Calculated properties

We ran PBE on DyCoGe in Pnma and found that its lattice constant a is 6.920 Å, its lattice constant b is 4.249 Å and its lattice constant c is 7.126 Å. We ran PBE on VSnS4 in Imma and found that its density of states within about 0.4 eV of the Fermi level is 0.501 states/eV per atom, its spin polarisation near the Fermi level is 47.37 % and its largest spin moment on one atom is 0.860 μB.